DFT results

harmonic transition-state theory on r²SCAN+rVV10//rev-vdW-DF2 predicts that the reaction Ir(C2H4)2(Cp)* → Ir(cyclo[CCHCHCHCH])(C2H4)2* + H* on Ir(211) precovered with 7.7 O per nm² (simulation cell of 1.82 nm² in the surface plane) (remark: the same calculation in rev-vdW-DF2 missed its lab check on clean surfaces' barriers; any barrier to entering the layer is left out; may be too fast, as any rise to the separated fragments isn't counted) has a decadic logarithm of the reactive sticking coefficient at 300 °C in the absence of blocking by the layer of 0.0.
harmonic transition-state theory on r²SCAN+rVV10//rev-vdW-DF2 predicts that HCOOH* → HCO* + OH* over Mo(321) precovered with acetylacetonate at 1.8 nm⁻² (1.67 nm² cell, acac: acetylacetonate) (remark: the same calculation in rev-vdW-DF2 missed its lab check on clean surfaces' barriers; the layer has a lower arrangement that the search missed; any barrier to entering the layer is left out) has a decadic logarithm of the reactive sticking coefficient at 300 °C in the absence of blocking by the layer of 0.0.
harmonic transition-state theory on rev-vdW-DF2 gives the reaction Ni(CH2CHCH2)(Cp)* → Ni(CH2CCH2)(Cp)* + H* on Ni-terminated δ-Ni2Si(100) (axes b < a < c) precovered with 22.9 Ni per nm² (simulation cell of 1.05 nm² in the surface plane) (remark: this method missed its lab check on clean surfaces' barriers; the program warned about an electronic state; may be too fast, as any rise to the separated fragments isn't counted) a reactive sticking coefficient at 300 °C (log10) of 0.0.
harmonic transition-state theory on r²SCAN+rVV10//rev-vdW-DF2 gives the reaction Ru(PhEt)(chd)* → Ru(cyclo[C(CH2CH2)CHCHCHCHCH])(chd)* + H* on Ru(10-15) precovered with 11.8 H per nm² (1.69 nm² cell, PhEt: ethylbenzene, chd: 1,3-cyclohexadiene) (remark: the same calculation in rev-vdW-DF2 missed its lab check on clean surfaces' barriers; any barrier to entering the layer is left out; may be too fast, as any rise to the separated fragments isn't counted) a decadic logarithm of the reactive sticking coefficient at 300 °C in the absence of blocking by the layer of 0.0.
harmonic transition-state theory on RPBE//rev-vdW-DF2 gives the reaction SiHCl3* → SiHCl2* + Cl* on Si-terminated TaSi2(10-12) precovered with 15.7 F per nm² (1.53 nm² cell) (remark: the layer has a lower arrangement that the search missed; the surface itself rearranges; counts from the reactant's rearranged layer; the top may be too high, as its layer is in a higher form than the reactant's; the search may have missed a lower arrangement of the layer; may include a further rebuilding of the surface; further bonds break past the saddle) a decadic logarithm of the reactive sticking coefficient at 300 °C in the absence of blocking by the layer of -36.1.
harmonic transition-state theory on r²SCAN+rVV10//rev-vdW-DF2 predicts that the reaction MoH2Cp2* → MoHCp2* + H* on Si-terminated tetragonal MoSi2(112) precovered with 3.6 N(CH3)2 per nm² (1.65 nm² cell) (remark: the same calculation in rev-vdW-DF2 missed its lab check on clean surfaces' barriers; any barrier to entering the layer is left out; may be too fast, as any rise to the separated fragments isn't counted) has a decadic logarithm of the reactive sticking coefficient at 300 °C in the absence of blocking by the layer of -5.7.
harmonic transition-state theory on optB88-vdW//rev-vdW-DF2 gives the reaction AlH3(N(CH3)3)* → AlH3* + N(CH3)3* on Al-terminated RuAl(100) precovered with 2.5 Me-amd per nm² (1.61 nm² cell, Me-amd: N,N'-dimethylacetamidinate) (remark: the same calculation in rev-vdW-DF2 missed its lab check on clean surfaces' barriers; any barrier to entering the layer is left out; only an estimate, as no saddle converged; may be too fast, as any rise to the separated fragments isn't counted) a decadic logarithm of the reactive sticking coefficient at 300 °C in the absence of blocking by the layer of 0.0.
harmonic transition-state theory on optB88-vdW//rev-vdW-DF2 gives the reaction MoBr4* → MoBr3* + Br* on Si-terminated Mo3Si(110) precovered with 8.9 Si per nm² (1.35 nm² cell) (remark: the same calculation in rev-vdW-DF2 missed its lab check on clean surfaces' barriers; the saddle has no imaginary mode on a rigid slab; may be too fast, as any rise to the separated fragments isn't counted) a reactive sticking coefficient at 300 °C (log10) of 0.0.
harmonic transition-state theory on r²SCAN+rVV10//rev-vdW-DF2 gives the reaction Al(CH3CH(CH2)CH3)2(Me-amd)* → Al(CH3CH(CH2)CH3)(Me-amd)* + CH3CH(CH2)CH3* on Al/Sc-terminated Al3Sc(111) (Me-amd: N,N'-dimethylacetamidinate) (remark: the same calculation in rev-vdW-DF2 missed its lab check on barriers) a reactive sticking coefficient at 300 °C (log10) of -1.1.
harmonic transition-state theory on rev-vdW-DF2 gives the reaction SiCl₄* → SiCl₃* + Cl* on Si-terminated NiSi₂(111) precovered with 1.7 PF₃ per nm² (simulation cell of 1.15 nm² in the surface plane) (remark: this method missed its lab check on clean surfaces' barriers; any barrier to entering the layer is left out; only an estimate, as no saddle converged; may be too fast, as any rise to the separated fragments isn't counted) a decadic logarithm of the reactive sticking coefficient at 300 °C in the absence of blocking by the layer of -3.8.
harmonic transition-state theory on optB88-vdW//rev-vdW-DF2 predicts that the reaction Rh(EtCp)(cod)* → Rh(cod)* + (EtCp)* on Rh(111) precovered with 7.6 O per nm² (1.57 nm² cell, cod: 1,5-cyclooctadiene) (remark: the same calculation in rev-vdW-DF2 missed its lab check on clean surfaces' barriers; the layer has a lower arrangement that the search missed; the layer rearranges into a higher form than its reference, and a lower one may exist; the search may have missed a lower arrangement of the layer; any barrier to entering the layer is left out; the saddle is mainly another motion than the bond's breaking; may be too fast, as any rise to the separated fragments isn't counted) has a decadic logarithm of the reactive sticking coefficient at 300 °C in the absence of blocking by the layer of -3.7.
harmonic transition-state theory on optB88-vdW//rev-vdW-DF2 gives the reaction Al(CH₃)₂Cl* → Al(CH₃)₂* + Cl* on Al-terminated Al₃Ta(110) precovered with 8.6 CH₃O per nm² (simulation cell of 1.4 nm² in the surface plane) (remark: the same calculation in rev-vdW-DF2 missed its lab check on clean surfaces' barriers; the layer has a lower arrangement that the search missed; the saddle has no imaginary mode on a rigid slab; the surface itself rearranges; the layer rearranges into a higher form than its reference, and a lower one may exist; may be too fast, as any rise to the separated fragments isn't counted) a decadic logarithm of the reactive sticking coefficient at 300 °C in the absence of blocking by the layer of -20.4.
harmonic transition-state theory on r²SCAN+rVV10//rev-vdW-DF2 gives the reaction Ni(CO)₄* → Ni(CO)₃* + CO* on Al/Ni-terminated NiAl(110) precovered with 4.3 C₂H₅ per nm² (simulation cell of 0.94 nm² in the surface plane) (remark: the same calculation in rev-vdW-DF2 missed its lab check on clean surfaces' barriers; the layer rearranges into a higher form than its reference, and a lower one may exist; any barrier to entering the layer is left out; may be too fast, as any rise to the separated fragments isn't counted) a decadic logarithm of the reactive sticking coefficient at 300 °C in the absence of blocking by the layer of 0.0.
harmonic transition-state theory on RPBE//rev-vdW-DF2 gives the reaction Ni(CH2CHCH2)(Cp)* → Ni(Cp)* + CH2CHCH2* on Ni/Si-terminated NiSi(111) precovered with 5.2 Cl per nm² (simulation cell of 1.16 nm² in the surface plane) (remark: the layer rearranges into a higher form than its reference, and a lower one may exist; the search may have missed a lower arrangement of the layer; may be too fast, as any rise to the separated fragments isn't counted) a decadic logarithm of the reactive sticking coefficient at 300 °C in the absence of blocking by the layer of -25.9.
harmonic transition-state theory on r²SCAN+rVV10//rev-vdW-DF2 predicts that the reaction Si3H8* → SiH3SiH2* + SiH3* on Si-terminated IrSi(011) (axes b < a < c) precovered with 5.1 F per nm² (simulation cell of 1.57 nm² in the surface plane) (remark: the same calculation in rev-vdW-DF2 missed its lab check on clean surfaces' barriers; the surface itself rearranges; any barrier to entering the layer is left out; only an estimate, as no saddle converged; further bonds break past the saddle) has a decadic logarithm of the reactive sticking coefficient at 300 °C in the absence of blocking by the layer of 0.0.
harmonic transition-state theory on rev-vdW-DF2 gives SiH₂I₂(ads) → SiH₂I(ads) + I(ads) over F-precovered (12.3 per nm²) Ru/Si-terminated RuSi(110) of the CsCl type (simulation cell of 0.97 nm² in the surface plane) (remark: this method missed its lab check on clean surfaces' barriers; the layer has a lower arrangement that the search missed; the surface itself rearranges; counts from the reactant's rearranged layer; the top may be too high, as its layer is in a higher form than the reactant's; may include a further rebuilding of the surface; only an estimate, as no saddle converged; further bonds break past the saddle) a decadic logarithm of the reactive sticking coefficient at 300 °C in the absence of blocking by the layer of -13.5.